Simulation summary

structurally rearranged OH-functionalized amorphous InGaZnO4 surface following OH-to-Cl ligand exchange at 0.9 nm⁻², reaction OH(surface) + HCl(g) → Cl(surface) + H2O(g), A = 1.16 nm² per surface cell
functional: HSE06//r2SCAN+rVV10
remark: not checked against measurements; one patch of a glass that a learned potential made
coverage-averaged reaction energy, 0 → this coverage: -0.95 eV

antiperovskite Y3TlC in Pm-3m, structure optimized with r2SCAN
functional: r²SCAN
remark: its Fermi surface is small, so slight doping could change this greatly
ρ₀ × λ, isotropic constant electron mean free path: 375 ×10⁻¹⁶ Ω m²

H-terminated Si(110) (one H per surface Si atom), etch step (*Si)SiF3 + H2O(g) → *SiH + SiF3(OH)(g) (H2O breaking the last Si-Si back bond; once the site has reacted with 2 HF), 1.25 nm² slab model
functional: HSE06-D3(BJ)//r2SCAN+rVV10 with a CCSD(T) cluster correction
remark: not checked against measurements; may include the relief of strain in an etched pit
energy of the separated products relative to the separated reactants: -2.30 eV
ΔE_rxn from isolated reactants to adsorbed products (before desorption): -2.63 eV
E_des of the gaseous product: 0.33 eV

bare Co(0001) surface, Cl atom (in Cl3Hf; bonded to Hf, and to Co of the surface) of the adsorbed product of the step HfCl4 → HfCl3* + Cl*, surface coverage 1.19 nm⁻²
functional: RPBE ΔSCF on r2SCAN+rVV10 geometries
remark: its lab check passed, but had no case like this; the product may have lower forms
Cl 2p3/2 binding energy (referenced to the Fermi level, calibrated to one measured line): 198.88 eV